Simulation summary

Crystal & Symmetry & Case & Theory & Surface energy [J/m2] \\
\hline
LiGaGe2Te6(1 0 0) slab & Cc & - & r2SCAN & 0.23 \\
AgZn2GaS4(0 1 0) slab & Pmn2_1 & - & r2SCAN & 0.44 \\
Ag3Hg2In3Te8(0 0 1) slab & P-4 & - & r2SCAN & 0.13 \\
low-pressure Mg3BN3(11-20) slab & - & - & r2SCAN & 1.20 \\
Ca3VN3(2 0 1) slab & Cmcm & - & r2SCAN & 1.22 \\
Y2PS(10-17) slab & R-3m & - & r2SCAN & 1.06 \\
Rb2Sc2In2O7 & P-31m & (10-11) surface & r2SCAN & 0.96 \\
Sr2Rh2Cu15(0001) slab & R-3m & - & r2SCAN & 1.38 \\